crystal, system, functional, remark, result
α-cristobalite SiO2(101) with 4.9 NH2 per nm², "reaction N-H* + AlMe2(OiPr) → N-AlMe(OiPr)* + CH4 (first ligand exchange), 1.63 nm² cell", ωB97M-V//r2SCAN+rVV10, "not checked against measurements; the surface is metastable, as it has a lower form", "binding energy before reaction (negative if bound) -1.62 eV; energy of reaction between isolated reactants and isolated products -2.23 eV; overall reaction energy at the best site found, separated reactants to separated products -2.33 eV; E_rxn with the gaseous product still adsorbed, relative to the separated reactants -2.38 eV; energy required to desorb the gaseous product 0.15 eV"
otherwise H-terminated Si(001)-(2×1) with rebonded SB steps, "reaction Si3H8(g) → SiH(SiH3)2* + H* (dissociative adsorption) at two neighbouring rebonded atoms at a step's foot (bare Si and bare Si), periodic surface cell, 4.73 nm²", RPBE//r2SCAN+rVV10, not checked against measurements, binding energy before reaction (negative if bound) 0.22 eV; E_rxn (product vs. separated reactants) -1.97 eV